Computed values

Compound, Symmetry, System, Theory, Result
WVS4, Cmm2, -, LDA, DOS within ~0.2 eV of E_F 0.481 states/eV per atom
Sr4Zn8SnGeSi6, I-42m, at 2.5 GPa, MS-B86bl, DOS within ~0.4 eV of E_F 0.172 states/eV per atom
YAlGeO5, "Pbam, #55", (010) plane strained biaxially by +3%, PBEsol, computed band gap E_g 3.81 eV
PdHgIn4, "P4/mmm, #123", -, PET-OMat-S (machine-learned potential), atomic volume 25.9 A^3/atom